Simulation summary

When polar orthorhombic (Pca21) ZrO2 with Se on 1.56% of the anion sites (stress-free, Zr32O63Se cell, uniform polarization reversal through the tetragonal structure) is calculated with r²SCAN (remark: the same calculation in r2SCAN+rVV10 missed its lab check; the tetragonal structure is distorted; real films switch at far lower fields), the E$_{c}$,int from the path's maximum slope, forward direction is 11.4 MV/cm and the intrinsic coercive field from max. dE/dP along the path, backward switching is 19.9 MV/cm.
We ran HSE06 on r2SCAN geometries on an O atom (bonded to 3 Ga; to 1 In and 3 Ga without the defect; 2.81 Å from the defect) at an O vacancy (charge +2; the missing O was bonded to 3 Ga; nearest metals Ga at 2.1 Å, Ga at 2.5 Å, Ga at 2.8 Å, Ga at 3.1 Å and Ga at 3.2 Å) in amorphous In-Ga oxide (In:Ga = 1:5) (remark: such values missed their lab check; a learned potential made the glass) and found that its C_Q (e²qQ/h) of ¹⁷O is 2.67 MHz.
When vacancy-assisted iridium migration in dinickel silicide (Ni$_{2}$Si) (Pnma) (at a Ni lattice site with a paired Ni vacancy, cell axes ordered b < a < c, rich limits bounded by the pure elements or by spontaneously forming vacancies, no competing compounds included) is calculated with RPBE on r2SCAN geometries (remark: the same calculation in r2SCAN missed its lab check; diffusion in real samples may be far faster), the activation energy of diffusion with equilibrium vacancies, Ni-rich is 2.26 eV and the activation energy of diffusion with equilibrium vacancies, Si-rich is 1.48 eV.
When the AlClI–I bond-breaking step AlClI$_{2}$* → AlClI* + I* on Al-terminated D023-ZrAl$_{3}$(110) is calculated with harmonic transition-state theory on r2SCAN+rVV10//rev-vdW-DF2 (remark: the same calculation in rev-vdW-DF2 missed its lab check on barriers; the saddle is mainly another motion than the bond's breaking), the log10(k$_{1}$/s⁻¹), forward step, T = 200 °C is 11.8, the log10(k$_{1}$/s⁻¹), forward step, T = 300 °C is 11.9, the log10(k$_{1}$/s⁻¹), forward step, T = 400 °C is 12.0, the log10 of the site-normalized backward rate constant in s⁻¹ at unit coverages, 300 °C is 10.3 and the log10 of the reaction probability per incident gas molecule at 300 °C is 0.0.